Calculated properties

the reaction NH3* + Cl* → NH2* + HCl* on Al-terminated Al3Ta(110) by optB88-vdW//rev-vdW-DF2 (remark: the same calculation in rev-vdW-DF2 missed its lab check; a lower minimum lies just before the saddle) => energy barrier measured from the isolated adsorbed reactants 1.35 eV
Si–O scission in SiF$_{3}$-OH by H$_{3}$PO$_{4}$(aq), 3 extra explicit H2O, [etchant] = 1 M, associative pathway by LC-ωPBE-D3(BJ)/SMD//B3LYP-D4 (remark: this method missed its lab check; the vibrations don't confirm a saddle) => first transition-state free energy referenced to the reactants at infinite separation (silicon–oxygen bond formation, 25 °C) 31.5 kJ/mol
AsBr + Cl⁻ channel of DEA to gaseous AsClBr by CCSD(T)//ωB97X-D3(BJ) (remark: not checked against measurements) => 0 K thermochemical limit for the reaction -0.49 eV
gaseous (2,4-dimethylpentadienyl)(ethylcyclopentadienyl)ruthenium (Ru(EtCp)(dmpd)), C atom (bonded to H, 2 C and Ru; C-C 1.43 Å, C-Ru 2.18 Å), molecule in vacuo by PBEsol ΔSCF on r2SCAN+rVV10 geometries (remark: its lab check passed, but lacked some of these elements) => C 1s binding energy (referenced to the vacuum level, calibrated to one measured line) 290.09 eV, C 1s chemical shift referenced to the carbon atom bonded to 4 H in the free CH$_{4}$ molecule -0.75 eV
amorphous In-Ga oxide (In:Ga = 2:1), In atom (neighbours O at 2.09, 2.13, 2.15 and 2.15 Å; H at 1.83 Å; nearest metal Ga at 3.25 Å; 1.83 Å from the defect) at an O vacancy holding one H (charge +1; as H on metal; the missing O was bonded to 2 In and 1 Ga; nearest metals Ga at 1.9 Å, In at 2.0 Å, In at 2.1 Å, Ga at 3.4 Å and In at 3.6 Å) by r²SCAN (remark: such values missed their lab check, which had only other elements; a learned potential made the glass) => C_Q(¹¹⁵In) 291 MHz, EFG asymmetry parameter η 0.12
gaseous HfF3(OH)⁻, doublet, anion of: trifluoro(hydroxo)hafnium by ωB97X-D3(BJ) => ZPVE 0.477 eV, lowest normal-mode frequency (harmonic) 80 cm^-1, harmonic wavenumber of the highest-frequency mode 3920 cm^-1
RuAl(110) (clean surface), S atom (bonded to 2 H, and to 2 Ru of the surface) of intact adsorbed H2S, at a coverage of 1.00/nm² by RPBE ΔSCF on r2SCAN+rVV10 geometries (remark: its lab check passed, but had no case like this; at best metastable, as a reacted form is lower) => S 2p3/2 binding energy (referenced to the Fermi level, calibrated to one measured line) 164.23 eV
gas-phase reaction Al(CH3CH(CH2)CH3)2(MeCp) → Al(MeCp) + CH3CH(CH3)CH2CH2CH(CH3)CH3 by ωB97M(2)//PBE0-D3(BJ) (remark: not checked against measurements) => molar reaction enthalpy at 298 K 24.3 kJ/mol
BPSG (Si$_{28}$B$_{6}$P$_{4}$O$_{75}$ model, Si:B:P = 14:3:2), one He atom, most stable site in a single supercell, center 2.92 Å from the nearest unperturbed host atom, shortest guest–host distance d(He–O) = 2.94 Å by rev-vdW-DF2 on r2SCAN+rVV10 geometries (remark: not checked against measurements; the glass is a bond-switching model) => E(host + dissolved gas) − E(host) − E(free gas) -0.06 eV
amorphous InGaZnO4 of low density (5.24 g/cm³), Zn atom (bonded to 4 O; 3.77 Å from the defect) at an O vacancy holding one H (charge +1; as H on metal; the missing O was bonded to 1 Ga and 2 Zn; nearest metals Ga at 1.9 Å, Zn at 2.1 Å, Zn at 2.2 Å, Zn at 3.0 Å and Ga at 3.0 Å) by LAK on r2SCAN geometries (remark: such values missed their lab check; a learned potential made the glass; includes a lasting rearrangement of the glass) => C_Q (e²qQ/h) of ⁶⁷Zn 23.2 MHz
Ge-doped monoclinic Hf$_{0.5}$Zr$_{0.5}$O$_{2}$ (P21/c) with 3.12% of cation sites doped and uncompensated O vacancies on 3.12% of O sites, σ = 0, single SQS configuration, Zr$_{16}$Hf$_{15}$GeO$_{62}$ by r2SCAN+rVV10 (remark: not checked against measurements) => shortest lattice parameter of the pseudocubic cell 5.116 Å, intermediate pseudocubic lattice parameter 5.187 Å, longest pseudocubic lattice constant 5.304 Å
ZrNiBi (space group No. 216), relaxed using the r2SCAN functional by GGA-PBEsol => resistivity–mean free path product, constant-λ approximation 13.2 ×10⁻¹⁶ Ω m²
a-In–Ga–Zn–O with cation ratio In:Ga:Zn = 4:1:1, In atom (bonded to 5 O; 3.78 Å from the defect) at an O vacancy (charge +2; the missing O was bonded to 3 In and 1 Zn; nearest metals In at 2.3 Å, In at 2.4 Å, In at 2.4 Å, Zn at 2.7 Å and Ga at 3.6 Å) by r²SCAN (remark: such values missed their lab check, which had only other elements; a learned potential made the glass; includes a lasting rearrangement of the glass) => C_Q(¹¹⁵In) 292 MHz, EFG asymmetry parameter η 0.27
zinc oxide, Zr$_{\mathrm{Zn}}$, net charge +2 e by GGA-PBEsol => d(Zr–O) for the 3 closest O atoms 1.98 Å, stretching force constant between zirconium and each of its 3 nearest oxygen atoms 15.3 eV/Å², separation between zirconium and its 4th closest neighboring oxygen atom 1.99 Å, spring constant along the line from zirconium to the 4th closest oxygen atom 14.3 eV/Å²
double-layer MoSSe with AbA BcB stacking order and S-terminated outer surfaces (planes S, Mo, Se, Se, Mo, S), stacking listed bottom to top, anions in uppercase, symmetric dual-gate doping, electronic temperature 300 K, fixed atomic positions by rev-vdW-DF2 (remark: not checked against measurements) => carrier density in layer 1 from the bottom normalized to the total of 3×10¹³ holes/cm² 0.46, carrier density in layer 2 from the bottom normalized to the total of 3×10¹³ holes/cm² 0.54, carrier density in layer 1 from the bottom normalized to the total of 1×10¹³ holes/cm² 0.45, carrier density in layer 2 from the bottom normalized to the total of 1×10¹³ holes/cm² 0.55, carrier density in layer 1 from the bottom normalized to the total of 0.3×10¹³ holes/cm² 0.45, carrier density in layer 2 from the bottom normalized to the total of 0.3×10¹³ holes/cm² 0.55
iron (space group No. 229), C$_{\mathrm{i}}$, ferromagnetic, lowest-energy site, C coordinated by 6 Fe, referenced to CH$_{4}$ with H$_{2}$ released by PBEsol on rescaled RPBE geometries (remark: the same calculation in RPBE missed its lab check on heats of solution) => E$_{sol}$ (no ZPE) 2.11 eV, solution energy including RPBE zero-point energy 1.57 eV